{"formula": "4H-SiC", "sg": "P63mc", "case": "F–vacancy complex (F_C–Va_C), 4H, q = +2, C1 defect symmetry", "xc": "HSE06 at r²SCAN's lattice", "mean bond length d_F–Si from the defect F to its 2 nearest Si atoms (96-atom host supercell, 1×1×1 k-mesh) [Å]": 1.907}